DFT results

Formula  Symmetry  Case  Theory  Remark  Net spin moment of the cell [μB]  Largest spin moment on one atom [μB]
HfSn3O8  C2/m  N substituting for O (site 3 of 3), 4.17% N  DFT-PBE  -  1  0.692
tetragonal hafnium dioxide  P4_2/nmc  Y(Hf), 1 in 8  DFT (LDA)  doubtful  0.001  0.000
trigonal Sc2Ge2Te5  P-3m1  v(Sc)^{0}, 36-atom cell  rev-vdW-DF2  doubtful: the moment doesn't fit the electron count, so bands are partly filled on this k-mesh  0.778  0.125
cubic ordered Al0.25Ga0.75P  P-43m  Ni(Ga), 1 in 12  DFT-PBE  doubtful: the moment doesn't fit the electron count, so bands are partly filled on this k-mesh  1.889  0.845
trigonal CdZn5O6  P3m1  v(Zn)^{0} (site 2 of 5), 36-atom cell  DFT-PBE  doubtful: the moment doesn't fit the electron count, so bands are partly filled on this k-mesh  1.708  0.273
Al3GaO6  R3  Cd substituting for Ga, 1 in 4  DFT-PBEsol  -  1  0.107
hexagonal trilithium antimonide  -  Li(Sb)^{0}, 24-atom cell  DFT-PBEsol  doubtful: the moment doesn't fit the electron count, so bands are partly filled on this k-mesh  1.851  0.046
triclinic K5Te3  P-1  Bi(Te) (10-fold site), 1 in 12  PBE0  doubtful  3  0.706